formula, case, method, remark, result
one-electron reduction of aqueous [Ni(NH3)4(H2O)2]³⁺ to [Ni(NH3)4(H2O)2]²⁺, -, ωB97M-V/SMD//B3LYP-D4 with no outer waters and a literature proton hydration energy, this method missed its lab check; the method's mean absolute error on like measurements is 0.49 V, E°_red (vs. SHE) 2.16 V
melt-quenched amorphous InGaZnO4 (quench rate 270 K/ps), "O atom (bonded to 1 In and 3 Zn; 3.70 Å from the defect) at an O vacancy with one H 4.0 Å away (charge -1; as H on metal; the missing O was bonded to 2 In and 1 Ga; the metals nearest to the vacant site are Zn at 1.7 Å, In at 2.0 Å, In at 2.5 Å, Zn at 3.0 Å and Ga at 3.5 Å)", LAK on r2SCAN geometries, "such values missed their lab check; a learned potential made the glass; it may ionize in a larger cell; metals trap two of the electrons, and in HSE06 such forms are almost never as stable as charge +1", ¹⁷O quadrupole coupling C_Q (eQV_zz/h) 2.32 MHz